Formula  Case  Functional  Remark  Reaction enthalpy at 298 K [eV]
reaction Pt(CH3)2(cod)(g) + 10 N2H4(g) → Pt(s) + 10 HCN(g) + 9 H2(g) + 10 NH3(g)  cod: 1,5-cyclooctadiene  ωB97M(2) with measured sublimation enthalpies  the same calculation in ωB97M-V missed its lab check  -1.82
reaction WO2Cl2(g) + 3/11 chd(g) → W(s) + 3/11 CO2(g) + 15/11 CO(g) + 2 HCl(g) + 1/11 H2O(g)  chd: 1,3-cyclohexadiene  ωB97M-V with measured sublimation enthalpies  this method missed its lab check  1.64
reaction Mo(acac)3(g) + 5/4 CH3CH2OH(g) → Mo(s) + 7/2 CH3CCC(CH3)O(g) + 15/4 H2O(g)  acac: acetylacetonate  ωB97M-V with measured sublimation enthalpies  this method missed its lab check  7.38
growth of solid Mo5Si3 from vapor-phase reactants (5 Mo(CO)6 + 6 SiH3Cl → Mo5Si3 + 3 SiCl2↑ + 30 CO↑ + 9 H2↑)  -  ωB97M(2) with measured sublimation enthalpies and rev-vdW-DF2's formation energy of the solid  the same calculation in ωB97M-V missed its lab check  15.97
reaction Rh(acac)(CO)2(g) + 19/6 O3(g) → Rh(s) + 3 CO2(g) + 4 CO(g) + 7/2 H2O(g)  acac: acetylacetonate  ωB97M-V with measured sublimation enthalpies  this method missed its lab check  -24.73
reaction Mo((CH3)3CN)2(N(CH3)2)2(g) + 8/3 SiH3Cl(g) → MoSi2(s) + 2/3 SiCl4(g) + 2 CH3C(CH2)CH3(g) + 2 CH3NCH2(g) + 6 H2(g) + N2(g)  -  ωB97M-V with measured sublimation enthalpies and rev-vdW-DF2's formation energy of the solid  this method missed its lab check  -0.16
the reaction 1/2 [RuCl2(CO)3]2(g) + 7 AlH3(N(CH3)3)(g) → RuAl6(s) + AlHCl2(g) + 7 N(CH3)3(g) + 3 CO(g) + 10 H2(g)  -  ωB97M(2) with measured sublimation enthalpies and rev-vdW-DF2's formation energy of the solid  the same calculation in ωB97M-V missed its lab check  -0.25